Crystal & Space group & Case & Theory & Surface energy [J/m²] \\
\hline
In2GaP2As(11-20) surface & P3m1 & 4.1 Å film & SevenNet-0 (machine-learned potential) & 0.4 \\